DFT results

1. Mg4Te3S (110) surface (space group Pmn21), MgS-terminated, with MgTe beneath, from the bulk band edges: HSE06 conduction band minimum below the vacuum level 2.90 eV
2. SrCu2(SeO3)2Cl2 (space group P21), (101) surface, ending in CuCl over SeO, from the bulk band edges: HSE06 conduction band minimum below the vacuum level 3.99 eV
3. Cs3NaPb4 (010) surface (space group Cmcm), Cs-terminated, with 2 Pb beneath, from the bulk band edges: HSE06 conduction band minimum below the vacuum level 1.50 eV
4. La2MoO5 (space group I4/m), (211) surface, ending in 4 O over MoO, from the bulk band edges: r²SCAN+U conduction band minimum below the vacuum level 3.57 eV
5. Ga3AlSb4 (100) surface (space group P-43m), terminated by half a layer of Ga, with 2 Sb beneath, from the bulk band edges: HSE06 conduction band minimum below the vacuum level 3.61 eV
6. C3H10N2TeZn (001) surface (space group Pbcm), H-terminated, with H and N beneath, from the bulk band edges: r²SCAN+rVV10 conduction band minimum below the vacuum level 0.68 eV
7. Y2Ag3BiS6 (100) surface (space group C2/m), AgBiS2-terminated, with YAgS2 beneath, from the bulk band edges: r²SCAN conduction band minimum below the vacuum level 3.55 eV
8. C10H8CoN6O4S2 (100) surface (space group P-1), terminated by 2 H (out of CH2O), with S and 2 C beneath, from the bulk band edges: HSE06 conduction band minimum below the vacuum level 4.27 eV
9. Bi3(TeO6)(BO3) (space group P63), (10-10) surface, terminated by half a layer of O, with half a layer of O and O beneath, from the bulk band edges: HSE06 conduction band minimum below the vacuum level 2.53 eV
10. La3BiO3 (010) surface (space group C2/m), La3BiO3-terminated, with La3BiO3 beneath, from the bulk band edges: HSE06 conduction band minimum below the vacuum level 1.56 eV
11. Cu2NiSiO5 (space group C2/m), (11-1) surface, ending in Cu over Cu and O, from the bulk band edges: r²SCAN+U conduction band minimum below the vacuum level 4.41 eV
12. KH2PO2 (space group C2/c), (110) surface, ending in H over HPO, from the bulk band edges: HSE06 conduction band minimum below the vacuum level 0.38 eV
13. YAG (Y3Al5O12) (space group Ia-3d), (100) surface, ending in half a plane of YAl over 2 O, from the bulk band edges: HSE06 conduction band minimum below the vacuum level 1.38 eV
14. Al4Sb3As (space group P-43m), (110) surface, ending in Al2SbAs over Al, from the bulk band edges: r²SCAN+rVV10 conduction band minimum below the vacuum level 3.94 eV
15. berthierite (FeSb2S4), (102) surface, Sb-terminated, with S beneath, from the bulk band edges: HSE06 conduction band minimum below the vacuum level 3.83 eV
16. Sr2MgBiSb (130) surface (space group Cmc21), Sr-terminated, with Mg beneath, from the bulk band edges: HSE06 conduction band minimum below the vacuum level 2.07 eV